DFT results

When Ge_Al in tetragonal CaGa3Al in I4mm, #107 (1-in-9 replacement) is calculated with HSE06 hybrid DFT, the D(E) averaged from about 0.4 eV below to about 0.4 eV above EF is 0.207 states/eV per atom.